Crystal; Space group; Functional; Result
Tb3ONSe2; C2/m; r²SCAN; "electron mass (along b) 0.40 m_e; electron mass (at 22° from c) 3.1 m_e; electron mass (at 4° from [101]) 5.0 m_e"
SnFeSc2Si; C2/m; r²SCAN; sizes of spin moments (with spin-orbit coupling, Fe) 2.17 μB